r²SCAN+D3(BJ) gives rhombohedral Sr₃Rh₇Cu₂ (space group R3̄m) (at 2.5 GPa) a V/N of 17.1 Å³/atom.
HSE06 gives tetragonal Na₃GaI₄ (space group I4/mmm) (ε_[110] = +3%, uniaxial) an average transverse strain of -0.865 %.
TPSSh gives zinc monoxide (+0.75% shear, axes [112̄0] and [11̄00]) a calculated direct band gap of 1.711 eV. In the lab, unstrained ZnO (P63mc) shows a band gap of 3.4 eV (298 K).
PBEsol gives orthorhombic OsCo₅Ga₆ (space group Immm) a V/N of 12.0 Å³/atom.
r2SCAN predicts that rhombohedral VSiC₂ (space group R3m) has a calculated Eg of 0.00 eV.
sX-LDA predicts that CuBiSb (space group I4mm) (remark: doubtful) has a DOS within ~0.2 eV of EF of 0.357 states/eV per atom and an average Fermi velocity of 11.57 10⁵ m/s.
r²SCAN-L predicts that cubic Sr₂Au₆In (space group Fm3̄m) (at 2 GPa) has a V/N of 23.8 Å³/atom.
r2SCAN gives monoclinic In₆Te₂S (space group C2/m) (remark: doubtful: it includes the strain energy of another functional's geometry) a ΔHf of -0.30 eV atom⁻¹.
PET-OMat-S (machine-learned potential) gives cubic CrCo₃ (space group Pm3̄m) a ΔHf of 0.04 eV atom⁻¹.
PET-MAD-S 1.6 (machine-learned potential) predicts that hexagonal Fr₂ZnCdAs₂ (space group P6̄m2) has a V/N of 34.3 Å³/atom.
PBEsol gives rhombohedral Rb₂CaSe₂O₈ (space group R3̄m) (biaxial ε∥ = -1.5%, (0001) plane) (remark: doubtful) a direction-averaged hole mass mh (harmonic mean) of 3.224 m_0.
r2SCAN predicts that orthorhombic SrN₆ (space group Fddd) has a Debye characteristic temperature from elastic data of 356.9 K.